Simulation summary

Q: What does r2SCAN+rVV10 give for triclinic C12H9Br2NO2S (space group P-1, #2)?
A: The pressure coefficient of the band gap dE_g/dP is -39.9 meV/GPa, the theoretical ∂Eg/∂(ln V) is 0.43 eV, the theoretical direct-gap volume deformation potential aV is 0.43 eV and the incompressibility K is 10.7 GPa.